Simulation summary

a single Co adatom on Ti(0001) under 1.5% of biaxial compression
functional: DFT (PBEsol)
remark: the program warned about an electronic state; functionals disagree on its spin
closest Ti separation at the diffusion saddle point (lowest-barrier hop): 2.16 Å
height h at the TS of the most favorable hop, above the top atom of the clean surface: 1.53 Å
magnitude of the adatom's Hirshfeld magnetic moment (spin only) at the easiest hop's transition state: 0.04 μ_B